First-principles data

We ran PBEsol on HSE06 geometries on Ta_Hf–Al_Hf in monoclinic HfO2 (P21/c) (charge +1, spin 1/2, about C1 symmetry, nucleus: O with 1 Al at 1.84 Å and 2 Hf at 2.04 to 2.14 Å, 2.64 Å from the atom with the most spin) (remark: a lower, rearranged state exists) and found that its isotropic ¹⁷O hyperfine constant A_iso is -7.93 MHz, its anisotropic ¹⁷O hyperfine coupling constant b (A∥ = a + 2b) is -14.7 MHz, its ¹⁷O quadrupolar coupling constant C_Q is -1.03 MHz and its local spin population from Voronoi analysis is 0.094 electrons.